Simulation summary

Crystal	Case	Functional	Remark	Longitudinal sound speed along c at open circuit [km/s]
wurtzite-structure GaN alloyed with Sc at 50% cation-site occupancy, Sc atoms filling entire columns along c	stress-free, Ga24Sc24N48 cell	LDA	not checked against measurements	6.72